First-principles data

[r2SCAN+rVV10] Cs3KTe2O6 in P-3: magnetic moment = 0.00 μ_B/atom
[DFT (LDA)] (1 1 0) NiPrGe3 surface in I4mm, without spin polarization: electron work function = 4.24 eV